[DFT (PBEsol)] copper at a Σ5 coincidence-site-lattice symmetric tilt boundary in fcc Ir, (310) plane and [001] tilt axis, 1.07 solute atoms per nm² (remark: the same calculation in r2SCAN missed its lab check): E_seg at the most stable site (reference: most stable site in bulk Ir, negative = bound) = -0.23 eV